{"compound": "Ca2Rh3Cd intermetallic", "space_group": "R-3m, rhombohedral", "method": "HSE", "remark": "without LO-TO splitting", "highest-frequency Γ mode without LO–TO splitting [cm^-1]": 249}
{"compound": "Ba3ZnO", "space_group": "Pm-3m", "method": "GGA-PBEsol", "average volume per atom [A^3/atom]": 31.0}
{"compound": "CaLa2SnO6 (calcium lanthanum tin oxide)", "space_group": "R3, rhombohedral", "method": "MACE-MPA-0 (machine-learned potential)", "average volume per atom [A^3/atom]": 15.2}
{"compound": "ordered HgS0.2Se0.2Te0.6", "space_group": "R3m, rhombohedral", "system": "uniaxial [0001] strain of +2%", "method": "SOGGA", "elastic strain energy [meV/atom]": 2.202, "stress along the uniaxial loading direction (positive for tension) [GPa]": 1.156}
{"compound": "TiGeO4", "space_group": "Cmmm, orthorhombic", "system": "uniaxial [001] strain of +1.5%", "method": "GGA-PBEsol", "lowest Γ-point phonon frequency excluding acoustic modes (imaginary reported as negative) [cm^-1]": 106.0, "κ_l,avg (300 K) [W m⁻¹ K⁻¹]": 16.94, "mean phonon thermal conductivity κ_ph at 300 K, excluding phonon-isotope scattering [W m⁻¹ K⁻¹]": 17.18}
{"compound": "BaScGeF", "space_group": "P4/nmm, tetragonal", "system": "+2% equibiaxial strain in (110), other strain components zero", "method": "SevenNet-0 (machine-learned potential)", "elastic strain energy [meV/atom]": 7.374, "half-trace of the in-plane stress tensor (compression negative) [GPa]": 2.234}
{"compound": "CaMg2H6 (calcium magnesium hydride)", "space_group": "P4/mmm, tetragonal", "method": "PBE0", "remark": "without LO-TO splitting", "highest-frequency Γ mode without LO–TO splitting [cm^-1]": 1786}
{"compound": "La4Se3SF4", "space_group": "Fmm2", "method": "r²SCAN+D3(BJ)", "ε_∞ (isotropic average)": 5.658, "zero-frequency electronic refractive index (directional average)": 2.379}
{"compound": "CuAu-ordered Ga0.5Al0.5As", "space_group": "P-4m2, tetragonal", "system": "at 4 gigapascals", "method": "GGA-PBEsol", "remark": "without LO-TO splitting", "highest-frequency Γ mode without LO–TO splitting [cm^-1]": 388}
{"compound": "Ca3Al2As4 (calcium aluminum arsenide)", "space_group": "C2/c, monoclinic", "system": "(010)-plane biaxial strain: -1.2%", "method": "PET-MAD-S 1.6 (machine-learned potential)", "lowest Γ-point phonon frequency excluding acoustic modes (imaginary reported as negative) [cm^-1]": 85.34}
{"compound": "In4BiSb3", "space_group": "P-43m", "system": "+0.8% uniaxial strain along [001]", "method": "optB88-vdW", "average volume per atom [A^3/atom]": 38.1}
{"compound": "Ba2YAlO5 (barium yttrium aluminum oxide)", "space_group": "Imma, orthorhombic", "method": "LAK", "remark": "doubtful: it includes the strain energy of another functional's geometry", "ΔH_f [eV per atom]": -3.38}
{"compound": "MgSc2Te4 (magnesium scandium telluride)", "space_group": "R-3m, rhombohedral", "method": "PET-MAD-S 1.6+D3(BJ) (machine-learned potential)", "bulk modulus B_0 [GPa]": 32}
{"compound": "ordered WTiS3.5Se0.5", "space_group": "P3m1, trigonal", "system": "(0001)-plane biaxial strain: +1.5%", "method": "PBEsol+DMFT", "largest long-lived d-shell local moment in the paramagnetic state [Bohr magnetons]": 0.108, "maximum short-time (τ = 0) d-shell moment [Bohr magnetons]": 1.484, "quasiparticle mass renormalization": 1.088}
{"compound": "SnGe4C", "space_group": "P3m1, trigonal", "method": "PET-OMAD-S (machine-learned potential)", "lowest Γ-point phonon frequency excluding acoustic modes (imaginary reported as negative) [cm^-1]": 44.61}
{"compound": "AlBAs2", "space_group": "P-4m2, tetragonal", "method": "GGA-PBEsol", "lowest Γ-point phonon frequency excluding acoustic modes (imaginary reported as negative) [cm^-1]": 116.9, "κ_l,avg (300 K) [W m⁻¹ K⁻¹]": 77.18, "lattice contribution to the thermal conductivity normal to the c axis at 300 K [W m⁻¹ K⁻¹]": 83.96, "lattice thermal conductivity parallel to c (300 K) [W m⁻¹ K⁻¹]": 63.61, "mean phonon thermal conductivity κ_ph at 300 K, excluding phonon-isotope scattering [W m⁻¹ K⁻¹]": 78.31}